r²SCAN run on Co4MnSe4 (P-42m) finished: largest atomic moment = 4.00 μB, magnetisation = 0.33 T, size of the spin polarisation at Fermi level = 100 %, lead of parallel spins over the best other order = -97 meV per magnetic atom
PBE0 run on Li2SiF6 (P312) finished: calculated band gap = 11.55 eV
r2SCAN+D4 run on SbBrF2 (P2_1) finished: net magnetic moment = 0.00 μB per atom
r²SCAN run on Co7Mn2Se8 (I-4m2) finished: formation energy = -0.29 eV per atom
r2SCAN+rVV10 run on CsGeIBr2 (P4mm) finished: formation energy = -1.12 eV per atom
r²SCAN run on CoN (F-43m) finished: largest atomic moment = 1.12 μB, magnetisation = 0.00 T, size of the spin polarisation at Fermi level = 0.0 %, lead of parallel spins over the best other order = -37 meV per magnetic atom
r²SCAN run on La2MgAg (Fm-3m) finished: volume = 29.7 Å³ per atom
HSE run on BaAlF5 (P2_1) finished: calculated least direct gap = 10.01 eV
r²SCAN run on Li3N (Fm-3m) finished: net magnetic moment = 0.00 μB per atom
r2SCAN+rVV10 run on HgS (Pnma) finished: formation energy = -0.22 eV per atom [lab value: HgS (phase not stated): formation enthalpy = -58.2 kJ/mol (298 K)]
r2SCAN+rVV10 run on Cs2Rh3Nb3Te12 (P1) finished: density = 5.69 g/cm³, energy above competing phases = 27 meV/atom, cohesive energy = 4.11 eV/atom
HSE run on BeCN2 (P4_2/mmc) finished: calculated least direct gap = 4.42 eV, density = 2.15 g/cm³
r2SCAN+rVV10 run on UOTe (P4/nmm) finished: largest atomic moment = 1.77 μB, magnetisation = 0.39 T, size of the spin polarisation at Fermi level = 59 %, lead of parallel spins over the best other order = 5 meV per magnetic atom [lab value: ordered moment = 2.7 μB (for U, 78 K)]
r²SCAN run on BiCuF6 (R-3) finished: shear modulus = 20 GPa, Young's modulus = 44 GPa
r²SCAN run on Li7Pt (P-6m2) finished: net magnetic moment = 0.00 μB per atom
GGA-PBE run on YBiBr6 (Fdd2) finished: calculated least direct gap = 3.60 eV
an optimally tuned hybrid (PBE-based) run on BeO (P6_3mc) finished: calculated excess of the least direct gap over the band gap, by the optimally tuned hybrid = 0.00 eV, tuned share of exact exchange at short range = 37.1 %, spread of the Wannier function that it's tuned on = 0.81 Å²
r²SCAN run on Ta2TcN2 (I4/mmm) finished: net magnetic moment = 0.00 μB per atom
HSEsol run on Li4TiS4 (P-43m) finished: calculated least direct gap = 3.89 eV, density = 1.82 g/cm³
r²SCAN run on LaB2N3 (P6/mmm) finished: density = 4.92 g/cm³, cohesive energy = 6.25 eV/atom, states at Fermi level = 0.148 per eV per atom
r²SCAN run on MoFeBe (Cmcm) finished: formation energy = -0.07 eV per atom
rev-vdW-DF2 run on AgBiTe2 (R-3m) finished: formation energy = -0.14 eV per atom
HSE run on NaCuNb2S4 (R3m) finished: calculated band gap = 0.65 eV
GGA-PBE run on SmNi3Sn2 (P6/mmm) finished: formation energy = -0.34 eV per atom